DFT results

Within DD-PBE0 on HSE06 geometries, F at an interstitial site (Fᵢ) in c-indium sesquioxide (charge 0, spin 1/2, about C1 symmetry, nucleus: In with 6 O at 2.12 to 2.27 Å, 2.27 Å from the atom with the most spin) (remark: the isotropic part lacks core polarization) is found to have an isotropic ¹¹⁵In hyperfine coupling a of -58.6 MHz and an axial ¹¹⁵In hyperfine coupling b (A∥ = a + 2b) of -1.98 MHz.